When MgCl$_{2}$ (magnesium chloride) (space group #194) is calculated with DFT (PBEsol), the bulk modulus is 37 GPa. When CdTiO2Se (space group P4/mmm) is calculated with MACE-MPA-0 (machine-learned potential), the bulk modulus is 97 GPa. We ran DFT (PBE) on AlInN$_{2}$ (aluminum indium nitride) (space group #123) and found that its bulk modulus is 196 GPa. We ran SevenNet-0 (machine-learned potential) on Mg$_{4}$GeHfO$_{8}$ (space group #156) and found that its bulk modulus is 99 GPa. We ran SevenNet-0 (machine-learned potential) on Ga3AlSb2As2 (space group Cm) and found that its bulk modulus is 47 GPa. When rock-salt AgI is calculated with GFN1-xTB (tight binding), the bulk modulus is 59 GPa. Measurements on it find a bulk modulus of 26 GPa (B1, 298 K, high-pressure phase, extrapolated to zero pressure, Birch-Murnaghan fit with K0' assumed 5.4, high-pressure X-ray diffraction). When NaAg4Br5 (space group C2/m) is calculated with MACE-MPA-0 (machine-learned potential), the bulk modulus is 34 GPa. We ran PET-OMat-S (machine-learned potential) on NaVO$_{2}$S (space group #123) and found that its bulk modulus is 117 GPa. When SnGeSi$_{8}$ (space group #160) is calculated with PET-OMAD-S (machine-learned potential), the bulk modulus is 78 GPa. We ran DFT (PBEsol) on Ca5Cl2Br8 (space group P4/n) and found that its bulk modulus is 33 GPa. We ran SevenNet-0 (machine-learned potential) on La$_{2}$TiScO$_{6}$ (lanthanum titanium scandium oxide) (space group #123) and found that its bulk modulus is 155 GPa. We ran PET-OMat-S (machine-learned potential) on GaAl$_{2}$N$_{2}$Sb (space group #4) and found that its bulk modulus is 113 GPa.